| Formula | Case | Method | Remark | ΔBE(Ru 3d5/2) vs. the substrate peak [eV] |
|---|---|---|---|---|
| bare RuAl(110) | surface Ru atom (bonded to H, 6 Al and 4 Ru; level with the adsorbate-free surface's top heavy atom) beside reacted Si(OEt)4 (split into C6H15O3Si (on Al and Ru) and C2H5O (on Al and Ru)), coverage 1.00 per nm² | PBEsol ΔSCF on r²SCAN+rVV10 geometries | its lab check passed, but had no case like this; other products may be lower | -0.20 |